Computed values

- SrCaCuGe2Si (Fmmm): r²SCAN interband part of Im ε(ω) at a photon energy of 0.5 eV 15, interband part of Im ε(ω) at a photon energy of 0.75 eV 21, interband part of Im ε(ω) at a photon energy of 1 eV 15, interband part of Im ε(ω) at a photon energy of 1.25 eV 9.3, interband part of Im ε(ω) at a photon energy of 1.5 eV 7.2, interband part of Im ε(ω) at a photon energy of 2 eV 18
- In4Mg2Sc (Cmmm): r²SCAN interband part of Im ε(ω) at a photon energy of 0.5 eV 72, interband part of Im ε(ω) at a photon energy of 0.75 eV 54, interband part of Im ε(ω) at a photon energy of 1 eV 48, interband part of Im ε(ω) at a photon energy of 1.25 eV 43, interband part of Im ε(ω) at a photon energy of 1.5 eV 34, interband part of Im ε(ω) at a photon energy of 2 eV 21
- AuPdLa2 (Pmc21): r²SCAN interband part of Im ε(ω) at a photon energy of 0.5 eV 58, interband part of Im ε(ω) at a photon energy of 0.75 eV 46, interband part of Im ε(ω) at a photon energy of 1 eV 40, interband part of Im ε(ω) at a photon energy of 1.25 eV 30, interband part of Im ε(ω) at a photon energy of 1.5 eV 20, interband part of Im ε(ω) at a photon energy of 2 eV 15
- AgRh5Sc2B2 (P4/mbm): r²SCAN interband part of Im ε(ω) at a photon energy of 3 eV 14, interband part of Im ε(ω) at a photon energy of 5 eV 10